Crystal, Symmetry, Functional, net magnetization [Bohr magnetons per atom]
V3OF5, "Pmn21, orthorhombic", r²SCAN+U, 0.9